First-principles data

According to LDA, the (010) face of NbWB$_2$ [Amm2, orthorhombic] (6.4-Å-thick slab) has a ⟨d$_{NN}$⟩ of 2.030 Å, a separation of the film's two opposite outermost atomic planes of 4.830 Å and a minimum nearest-neighbour distance of 1.743 Å.